Calculated properties

the exit-channel complex of the gas-phase WHCl4 + AlH3 → WH2Cl3 + AlH2Cl ligand exchange (total electron spin 1/2) was studied in ωB97X-V, where its W-Al distance (additional bond between the two reactants) equals 2.91 Å, its W-Al Mayer bond order (additional bond between the two reactants) equals 0.30, its W-H distance (additional bond between the two reactants) equals 1.78 Å, its W-H Mayer bond order (additional bond between the two reactants) equals 0.56, its Cl-Al distance (additional bond between the two reactants) equals 2.24 Å and its Cl-Al Mayer bond order (additional bond between the two reactants) equals 0.74.
Within DD-r2SCAN, the point defect Au_Zn in ZnO (total spin moment of 1 μB in the 0 charge state and 0 μB in the -1 charge state) (remark: such values missed their lab check) is found to have an emission width at 0 K (hole capture at charge -1) of 0.35 eV.
Within RPBE//r2SCAN+rVV10, the reaction OH* + AcOH → OAc* + H2O (surface group's replacement) on OH-terminated amorphous InGaZnO4 (6.9 OH nm⁻²) (1.16 nm² supercell) (remark: not checked against measurements; one patch of a glass that a learned potential made) is found to have an adsorption energy before reaction (negative if bound) of -0.09 eV, a reaction energy (from the separated reactants to the separated products) of -0.27 eV, a reaction energy (from the separated reactants to the separated products, at the best site found) of -0.13 eV, a reaction energy (from the separated reactants to the adsorbed products, before desorption) of -0.03 eV and a desorption energy of the gaseous product of -0.24 eV.
Within r²SCAN, Lu on Hf's site next to interstitial Cu in monoclinic HfO2 [P21/c] (charge -2) is found to have a Bader charge of O (mean over 2 atoms 3.2 Å from the defect's centre) of -1.33 e, a Bader charge of Hf (one atom 3.3 Å from the defect's centre) of 2.61 e, a Bader charge of O (one atom 3.3 Å from the defect's centre) of -1.37 e, a Bader charge of Hf (one atom 3.5 Å from the defect's centre) of 2.46 e, a Bader charge of O (one atom 3.5 Å from the defect's centre) of -1.35 e and a Bader charge of Hf (one atom 4.0 Å from the defect's centre) of 2.56 e.
the third transition state in the aqueous cleavage of the Si-O bond of Si(CH3)F2-OSiH3 (a cluster model of a low-k organosilicate) by H3PO4 (3 further explicit waters, etchant at 1 mol/L, associative path; at this point: Si-O breaks) was studied in ωB97M-V/SMD//B3LYP-D4, where its Si-O Wiberg bond order (bond to the leaving group) equals 0.21, its intrinsic atomic orbital charge on the central Si equals 1.90 e and its intrinsic atomic orbital charge on the leaving O equals -0.88 e.
An O atom (neighbours Ga at 1.85 Å (which has 4 O), Ga at 1.86 Å (4 O), Zn at 1.99 Å (4 O)) in amorphous gallium zinc oxide with an atomic Ga:Zn ratio of 2:1 (non-defective cell, melt-quench realization 8) was studied in LAK ΔSCF on r2SCAN geometries (remark: not checked against measurements; a learned potential made the glass), where its core-level O 1s binding-energy shift (relative to its element's mean in the defect-free film) equals 0.11 eV.
Within r2SCAN+rVV10, the β-Si3N4 (10-10) facet taken from the bare state to a loading of 3.0 adsorbed HBr per nm² (1.32 nm² surface cell) (remark: a rebuilt layer, which a real surface needn't reach) is found to have a mean Bader charge before the modification (surface Si bonded to 1 Br of the added atoms) of 3.12 e, a mean Bader charge after the modification (surface Si bonded to 1 Br of the added atoms) of 3.12 e, a mean length of the intact back bonds to N before the modification (surface Si bonded to 1 Br of the added atoms) of 1.666 Å and a mean length of the intact back bonds to N after the modification (surface Si bonded to 1 Br of the added atoms) of 1.724 Å.
wz-Al0.75Sc0.25N alloyed with As at an anion fraction of 4.17% (stress-free, single Al36Sc12N46As2 special quasirandom structure, lowest-barrier path found without constraints for polarization reversal in 48 formula units) was studied in r²SCAN (remark: not checked against measurements), where its switching barrier equals 76.1 meV per formula unit.
Al(CH3)Cl2(ads) → AlCl2(ads) + CH3(ads) on Al-terminated ZrAl3-type ZrAl3(110) was studied in r2SCAN+rVV10//rev-vdW-DF2 (remark: the same calculation in rev-vdW-DF2 missed its lab check; the top lies below the separated reactants or products), where its activation barrier from the adsorbed reactant equals 0.30 eV and its energy of the transition state relative to the gas-phase reactant equals -1.74 eV.
Within r²SCAN, an O atom (bonded to 3 In; 2.86 Å from the defect) at an O vacancy holding one H (charge +1; as H on metal; the missing O was bonded to 1 In and 2 Ga; nearest metals In at 1.6 Å, Ga at 1.9 Å, Ga at 3.2 Å, In at 3.2 Å and Ga at 3.3 Å) in amorphous indium gallium oxide with an atomic In:Ga ratio of 2:1 (remark: not checked against measurements; a learned potential made the glass; includes a lasting rearrangement of the glass; without the cell's charged background, about 0.2 eV higher per unit of positive charge; with the core hole its sign may differ) is found to have an initial-state O 1s binding-energy shift (relative to its element's mean in the defect-free film) of -0.48 eV and an initial-state O 1s binding-energy shift (relative to the same atom without the defect) of -0.24 eV.
Within optB88-vdW on rev-vdW-DF2 geometries, an ordered monolayer of the phosphonic acid C18H39O3P (R-PO(OH)2 → RPO3H* + H*, R = octadecyl, H* on a surface anion) on bare tetragonal SrTiO3(001), TiO2-ended (surface density 2.2 molecules per nm², 2 in each cell) (remark: this kind of calculation missed its lab check; such changes were mostly too negative) is found to have a change in work function on coating (the step in the vacuum level, with no band bending) of -0.63 eV.
Within HSE06 (relaxed in HSE06), chlorine incorporated in place of oxygen in an amorphous In-Ga-O network (In-to-Ga ratio of 1 to 5) (Fermi energy set to the CBM, with respect to ½Cl2 and ½O2) (remark: a learned potential made the glass; not checked against measurements; some of its traps are shallow in r2SCAN, and may ionise in a larger cell) is found to have a standard deviation over sites of the formation energy (charge -1) of 0.59 eV.
A C atom (bonded to 2 O and C, and to N of the surface) of intact adsorbed EtCOOH on bare cubic TaN(100), distorted (coverage 0.65 per nm²) was studied in r2SCAN ΔSCF on r2SCAN+rVV10 geometries (remark: its lab check passed, but had no case like this; the thin slab distorts; the surface is metastable, as it has a lower form; the slab is probably too thin, so it may be 0.4 eV off; at best metastable, as a reacted form is lower), where its core-level C 1s binding energy (from the Fermi level, calibrated to one measured line) equals 288.94 eV.
A free-standing 0.48 nm diameter [110] nanowire of Ta2Si [I4/mcm] (10 atoms per repeat, as Ta6Si4) was studied in RPBE on rescaled r2SCAN geometries, where its density of states at the Fermi level equals 0.477 states/(eV atom).
A Si atom (in C6H14NSi; bonded to N, and to 4 Ta of the surface) of reacted SiH3(NiPr2) (split into C6H14NSi (on Ta) and 3 × H (on Ta)) on Ta(110) (clean surface) (adsorbate coverage of 0.81 per nm²) was studied in RPBE ΔSCF on r2SCAN+rVV10 geometries (remark: its lab check passed, but had no case like this; other products may be lower), where its core-level Si 2p3/2 binding energy (from the Fermi level, calibrated to one measured line) equals 98.61 eV.
Within r2SCAN ΔSCF on r2SCAN+rVV10 geometries, a Cl atom (bonded to Zr of the surface; accepting 2 H bonds from O) of reacted SOCl2 (split into OS (on O and Zr), HCl (with H from the slab, on Zr) and Cl (on Zr)) on hydroxylated monoclinic ZrO2(-111), with 4.5 bridging OH per nm² (coverage 0.75 per nm²) (remark: not checked against measurements; other products may be lower) is found to have a core-level Cl 2p3/2 binding-energy shift (relative to Cl bonded to S in gaseous SOCl2) of -4.26 eV, an initial-state part of the Cl 2p3/2 shift (relative to Cl bonded to S in gaseous SOCl2) of -3.07 eV and a final-state (screening) part of the Cl 2p3/2 shift (relative to Cl bonded to S in gaseous SOCl2) of -1.19 eV.